## Ni substituting for Si at the (112)[1-10] symmetric tilt grain boundary in C11b WSi2, substituting on the most compressed Si site, one solute atom per 0.82 nm²
DFT-r2SCAN results
remark: not checked against measurements
ΔE_seg from a substitutional site in bulk WSi₂ (negative = attractive): -0.33 eV